Simulation summary

Crystal & Case & Method & Remark & E_a (relative to the adsorbed state) [eV] & Relative energy of the transition state (zero = separated reactants) [eV] & Energy barrier of the reverse surface reaction, from adsorbed products [eV] & Overall kinetic barrier for reaction and desorption (largest cumulative climb between any state and a later one) [eV] \\
\hline
α-cristobalite SiO2(101) with 4.9 single silanols per nm² & reaction O-H* + SiPh(OMe)3 → O-Si(OMe)3* + C6H6 (first ligand exchange), 1.63 nm² cell & r2SCAN+rVV10 & this method missed its lab check on barriers & 1.66 & 0.51 & 2.76 & 1.66 \\